DFT results

a-In-Ga-O (cation ratio In:Ga = 1:5), O atom (neighbours Ga at 1.84 Å (which has 4 O), Ga at 1.88 Å (3 O), In at 2.14 Å (5 O); 2.81 Å from the defect) at interstitial H (charge -1; as H on metal; nearest metals Ga at 1.5 Å, Ga at 2.8 Å, Ga at 3.1 Å, Ga at 3.3 Å and In at 3.4 Å)
functional: HSE06 ΔSCF on r2SCAN geometries
remark: not checked against measurements; a learned potential made the glass; usually not the lowest form at this charge; without the cell's charged background, about 0.2 eV higher per unit of positive charge
O 1s binding energy relative to the average for oxygen in the defect-free film: -0.11 eV

bare (010) surface of NiSi (space group Pnma, b < a and b < c), O atom (in O3Ru; bonded to Ru, and to Si of the surface) of reacted RuO4 (split into O3Ru (on Ni and Si) and O (on Si)), adsorbed at an areal density of 0.89/nm²
functional: r2SCAN ΔSCF on r2SCAN+rVV10 geometries
remark: not checked against measurements; the thin slab distorts; the surface is metastable, as it has a lower form; other products may be lower
O 1s BE shift (after adding the work function of the surface without adsorbates, reference: O attached to Ru in RuO₄ vapor): -5.50 eV
O 1s CLS in the initial-state approximation, relative to O bonded to Ru in gas-phase RuO₄, after addition of the adsorbate-free slab's work function: -2.96 eV
final-state component ΔE_final of the O 1s shift from O bonded to Ru in RuO₄ gas, after addition of the work function of the surface without adsorbate: -2.54 eV

4H-SiC (P63mc), O on C's site next to O on C's site, 4H polytype, charge 0, on the C site with 4 Si at 1.88 to 1.90 Å, atom: O with 3 Si at 1.78 to 1.88 Å, part of the defect
functional: r2SCAN ΔSCF
remark: such values missed their lab check
O 1s core-level binding energy shift relative to substitutional O on the C site in charge state +2: -1.27 eV
O 1s initial-state CLS vs. O_C (q = +2): -1.88 eV
final-state contribution to the O 1s core-level shift relative to O on the C site in charge state +2: 0.61 eV

amorphous Al2O3 on amorphous SiO2, O atom (bonded to 3 Al at 1.73 to 1.88 Å; 3.7 Å from the defect's centre; 5.4 Å into the amorphous Al2O3 from the interface) at an O vacancy (charge 0; 4.4 Å into the amorphous Al2O3 from the interface) in a stack
functional: PBEsol ΔSCF on HSE06 geometries
remark: atoms' shifts narrowly missed their lab check; one small model of the interface; includes a wider rearrangement of the stack; atoms move off their sites
O 1s BE shift (reference: mean peak position inside the amorphous Al₂O₃, defect absent): -0.36 eV
initial-state (IS) core-level shift ΔEIS of O 1s, with the mean binding energy inside the defect-free amorphous Al₂O₃ taken as zero: -0.36 eV
final-state shift ΔEFS(O 1s) vs. the mean line inside a-Al₂O₃ without the defect: 0.00 eV